Calculated properties

Task: estimate the ωB97M-V/SMD//B3LYP-D4 result for TS1 for Si-O hydrolysis of Si(OH)3-OSi(OH)3 (SiO2 cluster model) in water (6 further explicit waters, in pure water, associative path; at this point: Si-O forms).
Answer: Si(central)–O(leaving) Wiberg index 0.69, IAO partial charge of the central Si 1.89 e, IAO charge on the leaving O -1.02 e and Wiberg bond index of the forming Si–O bond 0.25

Task: estimate the ωB97M-V/SMD//B3LYP-D4 result for the intermediate in the aqueous cleavage of the Si-O bond of Si(OH)-O at a corner of the cube Si8O12, whose other corners bear H (a cluster model of SiO2) by HF with H3O⁺ (3 further explicit waters, etchant at 1 mol/L, its parts already together, associative path; at this point: adduct).
Answer: Si(central)–O(leaving) Wiberg index 0.67, IAO partial charge of the central Si 1.92 e, IAO charge on the leaving O -1.01 e and Si–F Wiberg index for the newly created bond 0.43

Q: What does ωB97M-V/SMD//B3LYP-D4 give for the first transition state in the aqueous cleavage of the Si-O bond of Si(OH)2-O in the ring Si(OH)2O(SiH2O) (a cluster model of strained SiO2) by HF2⁻ with NH4⁺ (3 further explicit waters, etchant at 1 mol/L, its parts already together, associative path; at this point: Si-F forms and H transfer)?
A: The Si(central)–O(leaving) Wiberg index is 0.62, the IAO partial charge of the central Si is 1.89 e, the IAO charge on the leaving O is -1.02 e and the Wiberg bond index of the forming Si–F bond is 0.17.

Task: estimate the ωB97M-V/SMD//B3LYP-D4 result for the first transition state in the aqueous cleavage of the Si-O bond of SiH(SiH3)2-OH (a cluster model of silicon) by OH⁻ (3 further explicit waters, etchant at 1 mol/L, associative path; at this point: Si-O forms).
Answer: Si(central)–O(leaving) Wiberg index 0.73, IAO partial charge of the central Si 0.70 e, IAO charge on the leaving O -0.91 e and Wiberg bond index of the forming Si–O bond 0.07

Task: estimate the ωB97M-V/SMD//B3LYP-D4 result for the first transition state in the aqueous cleavage of the Si-O bond of Si(OH)2-O in the ring Si(OH)2O(SiH2O) (a cluster model of strained SiO2) by OH⁻ with N(CH3)4⁺ (3 further explicit waters, etchant at 1 mol/L, its parts already together, associative path; at this point: Si-O forms and 2 H transfers).
Answer: Si(central)–O(leaving) Wiberg index 0.51, IAO partial charge of the central Si 1.83 e, IAO charge on the leaving O -1.07 e and Wiberg bond index of the forming Si–O bond 0.40

Task: estimate the ωB97M-V/SMD//B3LYP-D4 result for the first transition state in the aqueous cleavage of the Si-O bond of Si(CH2CH2CF3)(CH3)2-OSiH3 (a cluster model of a silylated oxide or low-k film) by OH⁻ (3 further explicit waters, etchant at 1 mol/L, associative path; at this point: Si-O forms).
Answer: Si(central)–O(leaving) Wiberg index 0.60, IAO partial charge of the central Si 1.53 e, IAO charge on the leaving O -1.03 e and Wiberg bond index of the forming Si–O bond 0.17

Task: estimate the ωB97M-V/SMD//B3LYP-D4 result for the transition state in the aqueous cleavage of the Si-O bond of Si(CH2Cl)(CH3)2-OSiH3 (a cluster model of a silylated oxide or low-k film) by H3PO4 (3 further explicit waters, etchant at 1 mol/L, direct path with no adduct; at this point: Si-O forms, Si-O breaks and 3 H transfers).
Answer: Si(central)–O(leaving) Wiberg index 0.44, IAO partial charge of the central Si 1.49 e, IAO charge on the leaving O -0.91 e and Wiberg bond index of the forming Si–O bond 0.31

Q: What does ωB97M-V/SMD//B3LYP-D4 give for the Si(OSiH3)(CH3)2-OSiH3 cluster (model of a low-k organosilicate) at the intermediate of aqueous Si-O bond cleavage by the H2PO4⁻ anion (3 further explicit waters, etchant at 1 mol/L, associative path; at this point: adduct)?
A: The Si(central)–O(leaving) Wiberg index is 0.49, the IAO partial charge of the central Si is 1.63 e and the IAO charge on the leaving O is -1.01 e.

Q: What does ωB97M-V/SMD//B3LYP-D4 give for the first transition state in the aqueous cleavage of the Si-O bond of Si-OH at a bridgehead of the cage Si(OSiH2O)3SiH (a cluster model of SiO2) by OH⁻ (3 further explicit waters, etchant at 1 mol/L, associative path; at this point: Si-O forms and H transfer)?
A: The Si(central)–O(leaving) Wiberg index is 0.78, the IAO partial charge of the central Si is 1.90 e, the IAO charge on the leaving O is -0.91 e and the Wiberg bond index of the forming Si–O bond is 0.17.

Q: What does ωB97M-V/SMD//B3LYP-D4 give for the intermediate in the aqueous cleavage of the Si-O bond of Si(CH3)(OH)2-OSi(OH)3 (a cluster model of a low-k organosilicate) by OH⁻ with N(CH3)4⁺ (3 further explicit waters, etchant at 1 mol/L, its parts already together, associative path; at this point: adduct)?
A: The Si(central)–O(leaving) Wiberg index is 0.65, the IAO partial charge of the central Si is 1.77 e and the IAO charge on the leaving O is -1.02 e.

Q: What does ωB97M-V/SMD//B3LYP-D4 give for the second intermediate in the aqueous cleavage of the Si-O bond of SiF3-OSiH3 (a cluster model of SiO2) by water (helped by acetic acid) (3 further explicit waters, etchant at 1 mol/L, associative path; at this point: adduct)?
A: The Si(central)–O(leaving) Wiberg index is 0.55, the IAO partial charge of the central Si is 1.96 e and the IAO charge on the leaving O is -1.01 e.

Q: What does ωB97M-V/SMD//B3LYP-D4 give for the intermediate in the aqueous cleavage of the Si-O bond of Si(OH)3-OGe(OH)3 (a cluster model of SiGe's oxide) by HO2⁻ (keeping its O-O bond) (3 further explicit waters, etchant at 1 mol/L, associative path; at this point: adduct)?
A: The Si(central)–O(leaving) Wiberg index is 0.65, the IAO partial charge of the central Si is 1.86 e and the IAO charge on the leaving O is -0.98 e.

Task: estimate the ωB97M-V/SMD//B3LYP-D4 result for the second transition state in the aqueous cleavage of the Si-O bond of Si(OH)3-OH by water (2 further explicit waters, in pure water, associative path; at this point: Si-O breaks and 2 H transfers).
Answer: Si(central)–O(leaving) Wiberg index 0.52, IAO partial charge of the central Si 1.87 e and IAO charge on the leaving O -0.88 e

Q: What does ωB97M-V/SMD//B3LYP-D4 give for the first transition state in the aqueous cleavage of the Si-O bond of Si(OH)3-OTi(OH)3 (a cluster model of a silicate of Ti) by HF2⁻ (3 further explicit waters, etchant at 1 mol/L, associative path; at this point: Si-F forms)?
A: The Si(central)–O(leaving) Wiberg index is 0.70, the IAO partial charge of the central Si is 1.90 e, the IAO charge on the leaving O is -0.85 e and the Wiberg bond index of the forming Si–F bond is 0.23.

Task: estimate the ωB97M-V/SMD//B3LYP-D4 result for TS1 of Si(OSiH3)3-OH + H2O (Si–O scission, H2SO4-assisted, aqueous, SiO2 cluster model) (3 further explicit waters, etchant at 1 mol/L, its parts already together, associative path; at this point: Si-O forms and H transfer).
Answer: Si(central)–O(leaving) Wiberg index 0.53, IAO partial charge of the central Si 1.92 e, IAO charge on the leaving O -0.73 e and Wiberg bond index of the forming Si–O bond 0.20

Task: estimate the ωB97M-V/SMD//B3LYP-D4 result for the TS3 structure on the aqueous-phase pathway for Si–O scission of Si(OH)2F-OSiH3 (a molecular model of SiO2) by the HF2⁻ anion (6 further explicit waters, etchant at 1 mol/L, associative path; at this point: Si-O breaks).
Answer: Si(central)–O(leaving) Wiberg index 0.23, IAO partial charge of the central Si 1.98 e and IAO charge on the leaving O -0.88 e

Task: estimate the ωB97M-V/SMD//B3LYP-D4 result for the second transition state in the aqueous cleavage of the Si-O bond of Si(CH=CH2)(CH3)2-OSiH3 (a cluster model of a silylated oxide or low-k film) by HF (3 further explicit waters, etchant at 1 mol/L, associative path; at this point: Si-O breaks and 2 H transfers).
Answer: Si(central)–O(leaving) Wiberg index 0.44, IAO partial charge of the central Si 1.51 e and IAO charge on the leaving O -1.00 e

Task: estimate the ωB97M-V/SMD//B3LYP-D4 result for the second intermediate in the aqueous cleavage of the Si-O bond of SiF-O at a corner of the prism Si6O9, on the edge between its two triangles, whose other corners bear H (a cluster model of SiO2) by H3PO4 (3 further explicit waters, etchant at 1 mol/L, associative path; at this point: adduct).
Answer: Si(central)–O(leaving) Wiberg index 0.57, IAO partial charge of the central Si 1.86 e and IAO charge on the leaving O -0.99 e

Q: What does ωB97M-V/SMD//B3LYP-D4 give for the Si(CH3)2(OH)-OSi(OH)3 cluster (model of a low-k organosilicate) at the intermediate of aqueous Si-O bond cleavage by the H2F3⁻ anion (3 further explicit waters, etchant at 1 mol/L, associative path; at this point: adduct)?
A: The Si(central)–O(leaving) Wiberg index is 0.32, the IAO partial charge of the central Si is 1.70 e, the IAO charge on the leaving O is -0.88 e and the Si–F Wiberg index for the newly created bond is 0.43.

Q: What does ωB97M-V/SMD//B3LYP-D4 give for the first transition state in the aqueous cleavage of the Si-O bond of Si(OSiH3)2(O⁻)-OSiH3 (a cluster model of SiO2 in an alkali) by acid hydrolysis with H3O⁺ (3 further explicit waters, etchant at 1 mol/L, associative path; at this point: Si-O forms)?
A: The Si(central)–O(leaving) Wiberg index is 0.69, the IAO partial charge of the central Si is 1.88 e, the IAO charge on the leaving O is -1.02 e and the Wiberg bond index of the forming Si–O bond is 0.23.

Task: estimate the ωB97M-V/SMD//B3LYP-D4 result for the second transition state in the aqueous cleavage of the Si-O bond of Si(OH)3-OC(O)CH3 (a cluster model of deposited SiO2) by HF with H3O⁺ (3 further explicit waters, etchant at 1 mol/L, its parts already together, associative path; at this point: Si-O breaks).
Answer: Si(central)–O(leaving) Wiberg index 0.25, IAO partial charge of the central Si 1.95 e and IAO charge on the leaving O -0.57 e

Q: What does ωB97M-V/SMD//B3LYP-D4 give for the transition state in the aqueous cleavage of the Si-O bond of Si(C2H5)(CH3)2-OSiH3 (a cluster model of a silylated oxide or low-k film) by water (helped by H3PO4) (3 further explicit waters, etchant at 1 mol/L, direct path with no adduct; at this point: Si-O forms, Si-O breaks and 2 H transfers)?
A: The Si(central)–O(leaving) Wiberg index is 0.20, the IAO partial charge of the central Si is 1.50 e, the IAO charge on the leaving O is -0.88 e and the Wiberg bond index of the forming Si–O bond is 0.43.

Task: estimate the ωB97M-V/SMD//B3LYP-D4 result for the SiO2 cluster model Si(OSiH3)3-OH in the intermediate state of its Si–O bond-breaking reaction with NH2O⁻ in water (3 further explicit waters, etchant at 1 mol/L, associative path; at this point: adduct).
Answer: Si(central)–O(leaving) Wiberg index 0.70, IAO partial charge of the central Si 1.84 e and IAO charge on the leaving O -0.90 e

Q: What does ωB97M-V/SMD//B3LYP-D4 give for the fourth transition state in the aqueous cleavage of the Si-O bond of SiF3-OSi(OH)3 (a cluster model of SiO2) by H3PO4 (2 further explicit waters, etchant at 1 mol/L, associative path; at this point: Si-O breaks) (remark: the vibrations don't confirm a saddle)?
A: The Si(central)–O(leaving) Wiberg index is 0.11, the IAO partial charge of the central Si is 2.00 e and the IAO charge on the leaving O is -0.87 e.

Task: estimate the ωB97M-V/SMD//B3LYP-D4 result for the second transition state in the aqueous cleavage of the Si-O bond of Si(OH)2-O in the ring Si(OH)2O(SiH2O)4 (a cluster model of SiO2) by H3PO4 with H3O⁺ (3 further explicit waters, etchant at 1 mol/L, its parts already together, associative path; at this point: H transfer).
Answer: Si(central)–O(leaving) Wiberg index 0.44, IAO partial charge of the central Si 1.87 e and IAO charge on the leaving O -0.91 e

Q: What does ωB97M-V/SMD//B3LYP-D4 give for the first transition state in the aqueous cleavage of the Si-O bond of Si(OH)3-OH by OH⁻ (6 further explicit waters, etchant at 1 mol/L, associative path; at this point: Si-O forms and H transfer)?
A: The Si(central)–O(leaving) Wiberg index is 0.73, the IAO partial charge of the central Si is 1.89 e, the IAO charge on the leaving O is -0.92 e and the Wiberg bond index of the forming Si–O bond is 0.22.

Q: What does ωB97M-V/SMD//B3LYP-D4 give for the first transition state in the aqueous cleavage of the Si-O bond of Si(OSi(OH)3)F2-OSi(OH)3 (a cluster model of SiO2) by water (helped by H3PO4) (3 further explicit waters, etchant at 1 mol/L, associative path; at this point: Si-O forms)?
A: The Si(central)–O(leaving) Wiberg index is 0.72, the IAO partial charge of the central Si is 2.03 e, the IAO charge on the leaving O is -1.01 e and the Wiberg bond index of the forming Si–O bond is 0.22.

Q: What does ωB97M-V/SMD//B3LYP-D4 give for the fourth transition state in the aqueous cleavage of the Si-O bond of SiF3-OGa(OH)2(H2O) (a cluster model of a silicate of Ga) by OH⁻ (3 further explicit waters, etchant at 1 mol/L, associative path; at this point: Si-O breaks and H transfer) (remark: the vibrations don't confirm a saddle)?
A: The Si(central)–O(leaving) Wiberg index is 0.06, the IAO partial charge of the central Si is 2.09 e and the IAO charge on the leaving O is -0.87 e.

Q: What does ωB97M-V/SMD//B3LYP-D4 give for the fourth transition state in the aqueous cleavage of the Si-O bond of Si(NH2)2(OH)-OSiH3 (a cluster model of silicon oxynitride) by F⁻ with NH4⁺ (3 further explicit waters, etchant at 1 mol/L, its parts already together, associative path; at this point: Si-O breaks)?
A: The Si(central)–O(leaving) Wiberg index is 0.12, the IAO partial charge of the central Si is 1.87 e and the IAO charge on the leaving O is -1.09 e.

Q: What does ωB97M-V/SMD//B3LYP-D4 give for the intermediate in the aqueous cleavage of the Si-O bond of Si(OSiH3)3-OSiH3 (a cluster model of SiO2) by HF2⁻ with NH4⁺ (3 further explicit waters, etchant at 1 mol/L, its parts already together, associative path; at this point: adduct)?
A: The Si(central)–O(leaving) Wiberg index is 0.52, the IAO partial charge of the central Si is 1.88 e, the IAO charge on the leaving O is -1.00 e and the Si–F Wiberg index for the newly created bond is 0.44.

Q: What does ωB97M-V/SMD//B3LYP-D4 give for the third transition state in the aqueous cleavage of the Si-O bond of Si(CH3)F2-OSiH3 (a cluster model of a low-k organosilicate) by H3PO4 (3 further explicit waters, etchant at 1 mol/L, associative path; at this point: Si-O breaks)?
A: The Si(central)–O(leaving) Wiberg index is 0.21, the IAO partial charge of the central Si is 1.90 e and the IAO charge on the leaving O is -0.88 e.

Q: What does ωB97M-V/SMD//B3LYP-D4 give for the first transition state in the aqueous cleavage of the Si-O bond of Si(OSiH3)F2-OSiH3 (a cluster model of SiO2) by acid hydrolysis with H3O⁺ (6 further explicit waters, etchant at 1 mol/L, associative path; at this point: Si-O forms)?
A: The Si(central)–O(leaving) Wiberg index is 0.76, the IAO partial charge of the central Si is 2.01 e, the IAO charge on the leaving O is -1.01 e and the Wiberg bond index of the forming Si–O bond is 0.21.